Computed values

Fe3Rh2Ga (Immm) was studied in r2SCAN, where its shear modulus equals 91 GPa and its Young's modulus equals 236 GPa.